DFT results

BaLaCuS3 in Pnma, Pb substituting for Cu, 1 in 8 by r2SCAN+SOC (remark: doubtful: it includes the strain energy of another functional's geometry) => substitution energy 3.06 eV
rhombohedral Ba2PtSi in R3m by r2SCAN => lattice constant a 4.364 Å, unit-cell edge length c 27.13 Å, crystal density 5.543 g/cm3, nearest-neighbor distance averaged over all atoms 2.921 Å, minimum distance between any two atoms 2.519 Å
monoclinic IrRh2Co4 in C2/m, substitutional Ni on the Rh site, 1 of 10 replaced by PBEsol => substitution energy -0.04 eV
trigonal InAl2As2Sb in P3m1, neutral Sb vacancy defect (next to 4 In), vs. pure elements, 48 atoms/cell by r2SCAN+rVV10 (remark: doubtful) => energy of formation 0.70 eV
monoclinic YFeF6 in C2/m, free-standing 2D crystal, 2 monolayers by r2SCAN => calculated band-gap energy 2.63 eV
tetragonal Ca2Cu3ZnGa4 in P-4m2, neutral Ga on the Cu site (4-fold site), vs. pure elements, 30 atoms/cell by BEEF-vdW (remark: doubtful: it includes the strain energy of another functional's geometry) => energy of formation -0.21 eV
Fe3Co5 in P3m1 by r2SCAN => magnetic moment 2.15 μB per atom
tetragonal NbWMo6 in P4/mmm by r2SCAN => D(E) averaged from about 0.4 eV below to about 0.4 eV above EF 0.478 states/eV per atom
monoclinic Tl3In2I5 in C2/m, neutral I self-interstitial, vs. pure elements, 30 atoms/cell by SOGGA (remark: doubtful: it includes the strain energy of another functional's geometry) => energy of formation -0.02 eV
orthorhombic Fr5Br4I in Immm by HSE06 => calculated band-gap energy 4.45 eV
ZnAlPS, (11-20) slab, around 13 Å in thickness, indices relative to the ordered structure's axes, outermost P exchanged for N by r2SCAN => electron affinity 3.32 eV
layered lithium niobite, substitutional Ni on the Nb site, 1 of 8 replaced by RS-DDH (remark: doubtful: the moment doesn't fit the electron count, so bands are partly filled on this k-mesh) => net spin magnetic moment per cell 1.5 μB, maximum spin magnetic moment on a single atom 1.049 μB